Compound & Space group & Method & Result \\
\hline
C$_{2}$H$_{2}$N$_{6}$ & P2$_{1}$/c, monoclinic & r2SCAN+rVV10 & C 2p PDOS per atom integrated over occupied states 2.5; mean energy of the filled carbon 2p states measured from the valence band edge -5.54 eV; H 1s PDOS per atom integrated over occupied states 0.5; mean energy of the filled hydrogen 1s states measured from the valence band edge -8.63 eV; N 2p PDOS per atom integrated over occupied states 3.4; mean energy of the filled nitrogen 2p states measured from the valence band edge -4.64 eV \\
Zr5SiSb3 & P63/mcm & r2SCAN & Sb 5p PDOS per atom integrated over occupied states 3.5; mean energy of the filled antimony 5p states measured from the Fermi level -4.00 eV \\
Pd$_{7}$AgAs$_{2}$ & I4/mmm, tetragonal & r2SCAN & As 4p PDOS per atom integrated over occupied states 3.4; mean energy of the filled arsenic 4p states measured from the Fermi level -5.15 eV \\
Sc$_{8}$SbTe$_{3}$ & Pm, monoclinic & r2SCAN & Sc 3d PDOS per atom integrated over occupied states 2.0; mean energy of the filled scandium 3d states measured from the Fermi level -1.49 eV; Sb 5s PDOS per atom integrated over occupied states 1.5; mean energy of the filled antimony 5s states measured from the Fermi level -10.24 eV; Sb 5p PDOS per atom integrated over occupied states 4.0; mean energy of the filled antimony 5p states measured from the Fermi level -3.46 eV \\
LaRhPdSnSb & P4/nmm & r2SCAN & Sb 5s PDOS per atom integrated over occupied states 1.5; mean energy of the filled antimony 5s states measured from the Fermi level -9.96 eV; Sb 5p PDOS per atom integrated over occupied states 3.4; mean energy of the filled antimony 5p states measured from the Fermi level -3.35 eV \\
Pd4Au3Sn & I4/mmm & r2SCAN & Pd 4d PDOS per atom integrated over occupied states 9.4; mean energy of the filled palladium 4d states measured from the Fermi level -2.71 eV; Au 5d PDOS per atom integrated over occupied states 9.7; mean energy of the filled gold 5d states measured from the Fermi level -4.25 eV; Sn 5s PDOS per atom integrated over occupied states 1.4; mean energy of the filled tin 5s states measured from the Fermi level -8.17 eV \\
BaCaPdAu & R3m, rhombohedral & r2SCAN & Ba 5p PDOS per atom integrated over occupied states 6.0; mean energy of the filled barium 5p states measured from the Fermi level -14.02 eV; Pd 4d PDOS per atom integrated over occupied states 9.7; mean energy of the filled palladium 4d states measured from the Fermi level -2.56 eV; Au 5d PDOS per atom integrated over occupied states 9.8; mean energy of the filled gold 5d states measured from the Fermi level -4.75 eV \\
SrRuCuGe2 & I-4m2 & r2SCAN & Ge 4p PDOS per atom integrated over occupied states 3.2; mean energy of the filled germanium 4p states measured from the Fermi level -3.19 eV \\